Simulation summary

We ran DFT-PBEsol on the (100) surface of magnesium zinc telluride (MgZnTe₂) (space group No. 62) (11.2 Å film) and found that its surface energy is 0.29 J/m². We ran hybrid DFT (HSE06) on the (101) Ba₃In₂O₄S₂ surface (space group No. 139) (8.4 Å film) and found that its surface energy is 0.70 J/m². When the (110) surface of cesium gold bromide (Cs₅AuBr₄) (space group No. 139) (14.4 Å film) is calculated with AM05 (remark: doubtful: it includes the strain energy of another functional's geometry), the surface energy is 0.09 J/m². We ran DFT (LDA) on the (100) surface of Sc-Ni-In-Sn compound Sc₂NiIn₂Sn₄ (space group No. 65) (6.3 Å film) (remark: doubtful: it includes the strain energy of another functional's geometry) and found that its surface energy is 1.19 J/m². We ran DFT-PBEsol on the (101) surface of Ti-Pd compound Ti₃Pd₂ (space group No. 123) (8.4 Å film) and found that its surface energy is 2.27 J/m². When the (001) surface of Pt-Cu compound PtCu₂ (space group No. 141) (22.3 Å film) is calculated with DFT (r2SCAN), the surface energy is 1.88 J/m². We ran DFT-PBEsol on the (010) surface of TiAl (space group Pmma) (13.5 Å film) and found that its surface energy is 1.71 J/m². We ran PET-OMAD-S (machine-learned potential) on the (100) surface of Sr-Rh-Sn compound SrRh₂Sn₂ (space group No. 129) (9.0 Å film) and found that its surface energy is 1.01 J/m². When the (11-20) surface of Ca2AuO2Br (space group R-3m) (3.8 Å film) is calculated with hybrid DFT (HSE06), the surface energy is 0.60 J/m². We ran DFT (LDA) on the (001) surface of Ta-Nb-Ru compound Ta₂Nb₂Ru (space group No. 139) (16.3 Å film) (remark: doubtful: it includes the strain energy of another functional's geometry) and found that its surface energy is 3.53 J/m². When the (101) surface of Ba-Sr-Mg compound Ba₅Sr₄Mg (space group No. 123) (12.9 Å film) is calculated with vdW-DF3-opt1 (remark: doubtful: it includes the strain energy of another functional's geometry), the surface energy is 0.48 J/m². When the (101̄0) surface of zirconium cobalt carbide (ZrCoC) (space group No. 189) (5.1 Å film) is calculated with hybrid DFT (HSE06) (remark: doubtful: it includes the strain energy of another functional's geometry), the surface energy is 2.38 J/m².